Task: estimate the r²SCAN+rVV10 result for antifluorite lithium selenide (temperature: 300, grain: 50).
Answer: lattice contribution to the thermal conductivity at 300 K, maximized over direction (Boltzmann equation, r2SCAN functional) 12.31 W/(m K), isotopically pure average lattice thermal conductivity at 300 K (r2SCAN, BTE) 13.43 W/(m K), fractional four-phonon contribution to the inverse lifetime of heat-carrying phonons at 300 K from Boltzmann transport theory at the r2SCAN level 9 %, phonon mean-free-path at a normalised accumulated thermal conductivity of 0.5 at 300 K (Peierls–Boltzmann equation, r²SCAN) 38.7 nm and κ_lat of a polycrystal with 50 nm grains normalised to the single-crystal value (vdW-corrected r2SCAN, T = 300 K) 53 %

Q: What does r²SCAN give for AlLiNa2F6 [P21/c] (temperature: 300)?
A: The lattice contribution to the thermal conductivity at 300 K, maximized over direction (Boltzmann equation, r2SCAN functional) is 2.46 W/(m K), the isotopically pure average lattice thermal conductivity at 300 K (r2SCAN, BTE) is 2.25 W/(m K), the fractional four-phonon contribution to the inverse lifetime of heat-carrying phonons at 300 K from Boltzmann transport theory at the r2SCAN level is 17 % and the phonon mean-free-path at a normalised accumulated thermal conductivity of 0.5 at 300 K (Peierls–Boltzmann equation, r²SCAN) is 12.8 nm.

Q: What does r²SCAN give for Sm2VO4(PO4) [I-4m2]?
A: The lattice contribution to the thermal conductivity at 300 K, maximized over direction (Boltzmann equation, r2SCAN functional) is 9.65 W/(m K), the phonon mean-free-path at a normalised accumulated thermal conductivity of 0.5 at 300 K (Peierls–Boltzmann equation, r²SCAN) is 44.0 nm, the isotopically pure average lattice thermal conductivity at 300 K (r2SCAN, BTE) is 8.18 W/(m K) and the fractional four-phonon contribution to the inverse lifetime of heat-carrying phonons at 300 K from Boltzmann transport theory at the r2SCAN level is 5 %.

Task: estimate the r²SCAN result for NbMg2BO6 [Pnma] (temperature: 300, grain: 20).
Answer: lattice contribution to the thermal conductivity at 300 K, maximized over direction (Boltzmann equation, r2SCAN functional) 8.79 W/(m K), isotopically pure average lattice thermal conductivity at 300 K (r2SCAN, BTE) 7.93 W/(m K), fractional four-phonon contribution to the inverse lifetime of heat-carrying phonons at 300 K from Boltzmann transport theory at the r2SCAN level 3 % and phonon mean-free-path at a normalised accumulated thermal conductivity of 0.5 at 300 K (Peierls–Boltzmann equation, r²SCAN) 42.1 nm

Task: estimate the r²SCAN result for SrPb4Er4Se11 [C2/m] (temperature: 300).
Answer: lattice contribution to the thermal conductivity at 300 K, maximized over direction (Boltzmann equation, r2SCAN functional) 1.26 W/(m K), isotopically pure average lattice thermal conductivity at 300 K (r2SCAN, BTE) 0.83 W/(m K), fractional four-phonon contribution to the inverse lifetime of heat-carrying phonons at 300 K from Boltzmann transport theory at the r2SCAN level 13 % and phonon mean-free-path at a normalised accumulated thermal conductivity of 0.5 at 300 K (Peierls–Boltzmann equation, r²SCAN) 11.7 nm

Task: estimate the r²SCAN result for ZnLi2F4 [C2/m].
Answer: lattice contribution to the thermal conductivity at 300 K, maximized over direction (Boltzmann equation, r2SCAN functional) 4.09 W/(m K), phonon mean-free-path at a normalised accumulated thermal conductivity of 0.5 at 300 K (Peierls–Boltzmann equation, r²SCAN) 8.0 nm, isotopically pure average lattice thermal conductivity at 300 K (r2SCAN, BTE) 3.37 W/(m K) and fractional four-phonon contribution to the inverse lifetime of heat-carrying phonons at 300 K from Boltzmann transport theory at the r2SCAN level 31 %

Task: estimate the r²SCAN result for Sn2InCuP4 [I-4] (temperature: 300).
Answer: lattice contribution to the thermal conductivity at 300 K, maximized over direction (Boltzmann equation, r2SCAN functional) 32.80 W/(m K), lowest principal lattice thermal conductivity at 300 K from the phonon Boltzmann equation with r2SCAN force constants 31.41 W/(m K), max-to-min anisotropy ratio of the phonon thermal conductivity at 300 K from r²SCAN BTE calculations 1.04, isotopically pure average lattice thermal conductivity at 300 K (r2SCAN, BTE) 34.76 W/(m K), average relative linewidth ⟨Γ/ω⟩ at 300 K from the r2SCAN phonon Boltzmann equation 0.6 % and r2SCAN BTE coherent share of κ_lat at 300 K 0.0 %

Task: estimate the r²SCAN result for YbMg4S5 [R-3m] (temperature: 300).
Answer: lattice contribution to the thermal conductivity at 300 K, maximized over direction (Boltzmann equation, r2SCAN functional) 5.40 W/(m K), lowest principal lattice thermal conductivity at 300 K from the phonon Boltzmann equation with r2SCAN force constants 2.45 W/(m K), max-to-min anisotropy ratio of the phonon thermal conductivity at 300 K from r²SCAN BTE calculations 2.20, isotopically pure average lattice thermal conductivity at 300 K (r2SCAN, BTE) 4.53 W/(m K), average relative linewidth ⟨Γ/ω⟩ at 300 K from the r2SCAN phonon Boltzmann equation 1.6 % and r2SCAN BTE coherent share of κ_lat at 300 K 9 %

Q: What does r²SCAN give for MoBi6O12 [R-3] (temperature: 300)?
A: The lattice contribution to the thermal conductivity at 300 K, maximized over direction (Boltzmann equation, r2SCAN functional) is 1.54 W/(m K), the lowest principal lattice thermal conductivity at 300 K from the phonon Boltzmann equation with r2SCAN force constants is 1.07 W/(m K), the max-to-min anisotropy ratio of the phonon thermal conductivity at 300 K from r²SCAN BTE calculations is 1.44, the isotopically pure average lattice thermal conductivity at 300 K (r2SCAN, BTE) is 1.23 W/(m K), the mean relative phonon linewidth at 300 K (r2SCAN) is 7.9 % and the proportion of the phonon thermal conductivity due to interband tunnelling at 300 K in r2SCAN is 45 %.

Q: What does r²SCAN give for CuBe2BS4 [P-421m] (temperature: 300)?
A: The lattice contribution to the thermal conductivity at 300 K, maximized over direction (Boltzmann equation, r2SCAN functional) is 14.75 W/(m K), the isotopically pure average lattice thermal conductivity at 300 K (r2SCAN, BTE) is 14.71 W/(m K), the fractional four-phonon contribution to the inverse lifetime of heat-carrying phonons at 300 K from Boltzmann transport theory at the r2SCAN level is 5 % and the phonon mean-free-path at a normalised accumulated thermal conductivity of 0.5 at 300 K (Peierls–Boltzmann equation, r²SCAN) is 243.9 nm.

Q: What does r²SCAN give for Sm2O2Se [P-3m1] (temperature: 300)?
A: The lattice contribution to the thermal conductivity at 300 K, maximized over direction (Boltzmann equation, r2SCAN functional) is 15.33 W/(m K), the isotopically pure average lattice thermal conductivity at 300 K (r2SCAN, BTE) is 14.71 W/(m K), the fractional four-phonon contribution to the inverse lifetime of heat-carrying phonons at 300 K from Boltzmann transport theory at the r2SCAN level is 5 % and the phonon mean-free-path at a normalised accumulated thermal conductivity of 0.5 at 300 K (Peierls–Boltzmann equation, r²SCAN) is 45.7 nm.

Q: What does r²SCAN give for spinel Rh2MgO4 (temperature: 300)?
A: The lattice contribution to the thermal conductivity at 300 K, maximized over direction (Boltzmann equation, r2SCAN functional) is 55.93 W/(m K), the isotopically pure average lattice thermal conductivity at 300 K (r2SCAN, BTE) is 56.22 W/(m K), the fractional four-phonon contribution to the inverse lifetime of heat-carrying phonons at 300 K from Boltzmann transport theory at the r2SCAN level is 3 % and the phonon mean-free-path at a normalised accumulated thermal conductivity of 0.5 at 300 K (Peierls–Boltzmann equation, r²SCAN) is 206.2 nm.

Task: estimate the r²SCAN result for PtCo2CaO6 [C2/m] (temperature: 300).
Answer: lattice contribution to the thermal conductivity at 300 K, maximized over direction (Boltzmann equation, r2SCAN functional) 32.05 W/(m K), r2SCAN phonon thermal conductivity κ_ph in the direction of poorest heat conduction at 300 K 5.46 W/(m K), r2SCAN anisotropy ratio (max/min) of the lattice thermal conductivity κ_L at 300 K 5.9, isotopically pure average lattice thermal conductivity at 300 K (r2SCAN, BTE) 21.20 W/(m K), mean relative phonon linewidth at 300 K (r2SCAN) 0.6 % and fractional four-phonon contribution to the inverse lifetime of heat-carrying phonons at 300 K from Boltzmann transport theory at the r2SCAN level 5 %

Q: What does r²SCAN give for MgZrO3 [R3c] (temperature: 300)?
A: The lattice contribution to the thermal conductivity at 300 K, maximized over direction (Boltzmann equation, r2SCAN functional) is 11.29 W/(m K), the isotopically pure average lattice thermal conductivity at 300 K (r2SCAN, BTE) is 10.80 W/(m K), the fractional four-phonon contribution to the inverse lifetime of heat-carrying phonons at 300 K from Boltzmann transport theory at the r2SCAN level is 4 % and the phonon mean-free-path at a normalised accumulated thermal conductivity of 0.5 at 300 K (Peierls–Boltzmann equation, r²SCAN) is 50.7 nm.

Q: What does r²SCAN give for FeAsS [P21/c] (temperature: 300, grain: 50)?
A: The lattice contribution to the thermal conductivity at 300 K, maximized over direction (Boltzmann equation, r2SCAN functional) is 32.22 W/(m K), the lowest principal lattice thermal conductivity at 300 K from the phonon Boltzmann equation with r2SCAN force constants is 28.84 W/(m K), the max-to-min anisotropy ratio of the phonon thermal conductivity at 300 K from r²SCAN BTE calculations is 1.12, the isotopically pure average lattice thermal conductivity at 300 K (r2SCAN, BTE) is 30.74 W/(m K), the average relative linewidth ⟨Γ/ω⟩ at 300 K from the r2SCAN phonon Boltzmann equation is 0.2 % and the phonon mean-free-path at a normalised accumulated thermal conductivity of 0.5 at 300 K (Peierls–Boltzmann equation, r²SCAN) is 89.1 nm.

Task: estimate the r²SCAN result for IrSbS [Pmn21] (temperature: 300).
Answer: lattice contribution to the thermal conductivity at 300 K, maximized over direction (Boltzmann equation, r2SCAN functional) 31.16 W/(m K), lowest principal lattice thermal conductivity at 300 K from the phonon Boltzmann equation with r2SCAN force constants 20.51 W/(m K), max-to-min anisotropy ratio of the phonon thermal conductivity at 300 K from r²SCAN BTE calculations 1.52, isotopically pure average lattice thermal conductivity at 300 K (r2SCAN, BTE) 26.33 W/(m K), average relative linewidth ⟨Γ/ω⟩ at 300 K from the r2SCAN phonon Boltzmann equation 0.3 % and r2SCAN BTE coherent share of κ_lat at 300 K 0.0 %

Q: What does r²SCAN give for ordered In0.75Ga0.25N [I-42m] (temperature: 300)?
A: The lattice contribution to the thermal conductivity at 300 K, maximized over direction (Boltzmann equation, r2SCAN functional) is 63.17 W/(m K), the isotopically pure average lattice thermal conductivity at 300 K (r2SCAN, BTE) is 62.63 W/(m K), the fractional four-phonon contribution to the inverse lifetime of heat-carrying phonons at 300 K from Boltzmann transport theory at the r2SCAN level is 5 % and the phonon mean-free-path at a normalised accumulated thermal conductivity of 0.5 at 300 K (Peierls–Boltzmann equation, r²SCAN) is 252.5 nm.

Task: estimate the r²SCAN result for AuMgAgO4 [Imma] (temperature: 300).
Answer: lattice contribution to the thermal conductivity at 300 K, maximized over direction (Boltzmann equation, r2SCAN functional) 28.43 W/(m K), r2SCAN phonon thermal conductivity κ_ph in the direction of poorest heat conduction at 300 K 2.57 W/(m K), r2SCAN anisotropy ratio (max/min) of the lattice thermal conductivity κ_L at 300 K 11.1, isotopically pure average lattice thermal conductivity at 300 K (r2SCAN, BTE) 16.95 W/(m K), mean relative phonon linewidth at 300 K (r2SCAN) 1.5 % and r2SCAN BTE coherent share of κ_lat at 300 K 2 %

Task: estimate the r²SCAN+D4 result for LuSeCl [Pbcn] (temperature: 300).
Answer: lattice contribution to the thermal conductivity at 300 K, maximized over direction (Boltzmann equation, r2SCAN functional) 6.01 W/(m K), isotopically pure average lattice thermal conductivity at 300 K (r2SCAN, BTE) 4.18 W/(m K), fractional four-phonon contribution to the inverse lifetime of heat-carrying phonons at 300 K from Boltzmann transport theory at the r2SCAN level 11 % and phonon mean-free-path at a normalised accumulated thermal conductivity of 0.5 at 300 K (Peierls–Boltzmann equation, r²SCAN) 58.6 nm

Q: What does r²SCAN give for half-Heusler NiTiSi (temperature: 300)?
A: The lattice contribution to the thermal conductivity at 300 K, maximized over direction (Boltzmann equation, r2SCAN functional) is 38.05 W/(m K), the lowest principal lattice thermal conductivity at 300 K from the phonon Boltzmann equation with r2SCAN force constants is 38.05 W/(m K), the max-to-min anisotropy ratio of the phonon thermal conductivity at 300 K from r²SCAN BTE calculations is 1.00, the isotopically pure average lattice thermal conductivity at 300 K (r2SCAN, BTE) is 44.84 W/(m K), the average relative linewidth ⟨Γ/ω⟩ at 300 K from the r2SCAN phonon Boltzmann equation is 0.3 % and the r2SCAN BTE coherent share of κ_lat at 300 K is 0.0 %.

Q: What does r²SCAN give for lithium tungsten oxide [R-3] (temperature: 300)?
A: The lattice contribution to the thermal conductivity at 300 K, maximized over direction (Boltzmann equation, r2SCAN functional) is 3.94 W/(m K), the isotopically pure average lattice thermal conductivity at 300 K (r2SCAN, BTE) is 3.39 W/(m K), the fractional four-phonon contribution to the inverse lifetime of heat-carrying phonons at 300 K from Boltzmann transport theory at the r2SCAN level is 16 %, the phonon mean-free-path at a normalised accumulated thermal conductivity of 0.5 at 300 K (Peierls–Boltzmann equation, r²SCAN) is 53.5 nm, the phononic thermal conductivity κ_ph parallel to the crystallographic a axis at 300 K from the BTE at the r2SCAN level is 3.08 W/(m K) and the b-axis lattice thermal conductivity at 300 K from the Boltzmann transport equation with r2SCAN is 3.08 W/(m K).

Task: estimate the r²SCAN result for Rb2Pd3Te4 [Fddd] (temperature: 300).
Answer: lattice contribution to the thermal conductivity at 300 K, maximized over direction (Boltzmann equation, r2SCAN functional) 0.68 W/(m K), lowest principal lattice thermal conductivity at 300 K from the phonon Boltzmann equation with r2SCAN force constants 0.21 W/(m K), max-to-min anisotropy ratio of the phonon thermal conductivity at 300 K from r²SCAN BTE calculations 3.31, isotopically pure average lattice thermal conductivity at 300 K (r2SCAN, BTE) 0.51 W/(m K), mean relative phonon linewidth at 300 K (r2SCAN) 3.1 % and proportion of the phonon thermal conductivity due to interband tunnelling at 300 K in r2SCAN 16 %

Q: What does r²SCAN give for wakefieldite (yttrium orthovanadate) (temperature: 300)?
A: The lattice contribution to the thermal conductivity at 300 K, maximized over direction (Boltzmann equation, r2SCAN functional) is 11.29 W/(m K), the isotopically pure average lattice thermal conductivity at 300 K (r2SCAN, BTE) is 9.19 W/(m K), the fractional four-phonon contribution to the inverse lifetime of heat-carrying phonons at 300 K from Boltzmann transport theory at the r2SCAN level is 8 % and the phonon mean-free-path at a normalised accumulated thermal conductivity of 0.5 at 300 K (Peierls–Boltzmann equation, r²SCAN) is 23.8 nm.

Task: estimate the r²SCAN result for alpha-bismuth tantalate (temperature: 300).
Answer: lattice contribution to the thermal conductivity at 300 K, maximized over direction (Boltzmann equation, r2SCAN functional) 3.95 W/(m K), isotopically pure average lattice thermal conductivity at 300 K (r2SCAN, BTE) 3.30 W/(m K), fractional four-phonon contribution to the inverse lifetime of heat-carrying phonons at 300 K from Boltzmann transport theory at the r2SCAN level 11 % and phonon mean-free-path at a normalised accumulated thermal conductivity of 0.5 at 300 K (Peierls–Boltzmann equation, r²SCAN) 7.6 nm

Task: estimate the r²SCAN result for PtSiS [Pbca].
Answer: lattice contribution to the thermal conductivity at 300 K, maximized over direction (Boltzmann equation, r2SCAN functional) 30.50 W/(m K), phonon mean-free-path at a normalised accumulated thermal conductivity of 0.5 at 300 K (Peierls–Boltzmann equation, r²SCAN) 183.2 nm and isotopically pure average lattice thermal conductivity at 300 K (r2SCAN, BTE) 25.93 W/(m K)

Task: estimate the r²SCAN result for PbGa2O4 [Ama2] (temperature: 300).
Answer: lattice contribution to the thermal conductivity at 300 K, maximized over direction (Boltzmann equation, r2SCAN functional) 1.30 W/(m K), lowest principal lattice thermal conductivity at 300 K from the phonon Boltzmann equation with r2SCAN force constants 1.20 W/(m K), max-to-min anisotropy ratio of the phonon thermal conductivity at 300 K from r²SCAN BTE calculations 1.08, isotopically pure average lattice thermal conductivity at 300 K (r2SCAN, BTE) 1.24 W/(m K), mean relative phonon linewidth at 300 K (r2SCAN) 5.0 % and proportion of the phonon thermal conductivity due to interband tunnelling at 300 K in r2SCAN 26 %